DFT results

gaseous Me2CO (name: acetone) was studied in ωB97M-V//ωB97X-D3(BJ), where its E(cation, optimized) − E(cation, neutral geometry) equals -0.08 eV.
Within r²SCAN on r²SCAN+rVV10 geometries, an O atom (bonded to 2 H, and to Hf of the surface; donating an H bond to O) of intact adsorbed H2O on hydroxylated monoclinic HfO2(-111) surface (2.3 terminal OH/nm², 2.3 bridging OH/nm²) (surface concentration Γ = 0.76 nm⁻²) is found to have a net Bader charge of the oxygen atom in the ground state of -1.32 e, a Bader charge on O in the core-hole state, including the charge of the hole of -0.89 e and an increase in the adsorbate's Bader electron population with the core hole (an overestimate of the charge transfer) of 0.21.
Within r²SCAN+rVV10, the reaction In-O + H2O → In-OH + H-O of one molecule with one In-O bond in amorphous InGaZnO4 (at one 2.13 Å bond picked for a low transition state, with the attacked In bonded to 5 O, and the leaving O to 1 Ga and 2 In at angles of 94° and 120° to the bond) (remark: barely checked against measurements; a learned potential made the glass; other bonds change too; probably about 0.2 eV too low, to judge by coupled cluster on molecules; the search is unsure in glasses with a metal; includes the molecule's move from another atom, where it may react more easily; the attacked bond doesn't fully break) is found to have an activation energy relative to the molecule's lowest-energy state next to the bond of 0.80 eV.
Within r²SCAN+rVV10, the ligand transfer F* + Si(CH3)4 → CH3* + SiF(CH3)3, which hands CH3 to the added Al atom (originally bonded to 5 F) on α-AlF3 (01-12) surface with one additional AlF3 unit on it (in-plane supercell area: 1.92 nm2) (remark: the product has a lower form) is found to have a zero-point energy correction to the reaction energy, from separated reactants to separated products of -0.04 eV.
Pt3Ga (I4/mcm) (r2SCAN structure) was studied in LAK + Boltzmann transport with a constant mean free path (remark: not checked against measurements; the lattice has imaginary phonons at 295 K in one or more functionals), where its three-axis-averaged transverse orbital Δρ/ρ(0) at Bℓ = 100 T nm (ℓ the mean free path) equals 1.5 %, its three-axis-averaged transverse orbital Δρ/ρ(0) at Bℓ = 1000 T nm (ℓ the mean free path) equals 33 %, its longitudinal orbital MR (three-axis average, field × mean free path = 100 T nm) equals 0.80 % and its longitudinal orbital MR (three-axis average, field × mean free path = 1000 T nm) equals 18 %.
Within r²SCAN-D4//ωB97X-D3(BJ), Cl-atom loss on electron ionization of gaseous HfF2Cl2 (products: HfF2Cl⁺ + Cl + 2 e⁻) (remark: not checked against measurements) is found to have a thermodynamic energy threshold E_thr at 0 K of 13.25 eV.
Tricarbonyl(trimethylenemethane)ruthenium adsorbed on a full inhibitor layer of benzotriazole (bound by benzotriazole + OH* → C6H4N3* + H2O; 2.1 per nm²), less one molecule per cell, on amorphous SiO2 with 4.1 OH per 100 Å² of surface (1.45 nm² periodic slab model) was studied in transition-state theory on rev-vdW-DF2//r²SCAN+rVV10 (remark: not checked against measurements; one patch of a glass that a learned potential made; the reference layer relaxed to a lower form; the slab has a lower form; with estimated vibrations), where its activation energy of non-dissociative desorption at 250 °C (Arrhenius) equals 0.55 eV, its log10 of the rate coefficient for molecular desorption in s⁻¹ at 150 °C equals 11.0, its log10 of the rate coefficient for molecular desorption in s⁻¹ at 250 °C equals 12.2 and its log10 of the rate coefficient for molecular desorption in s⁻¹ at 350 °C equals 13.1.
Within hybrid DFT (HSE06), the cobalt interstitial (Co(i)) in zinc-blende aluminium arsenide (each chemical potential set to the energy per atom of the pure element) (remark: a lower state may be missing; a hybrid suits this metal reservoir poorly; not checked against measurements) is found to have a formation energy with the Fermi level at midgap of 0.78 eV, a favored charge state for the Fermi level at the gap center of 1 e, a defect formation energy at the valence band maximum (q = +1) of -0.27 eV and a defect formation energy at the valence band maximum (q = 0) of 1.78 eV.